Computed values

YPd2As2 (P-3m1) / AM05 / DOS near E_F (about ±0.2 eV): 0.589 states/eV per atom
NbIr2Cu (P4/mmm) / HISS / DOS near E_F (about ±0.2 eV): 0.153 states/eV per atom / average v_F: 7.456 10⁵ m/s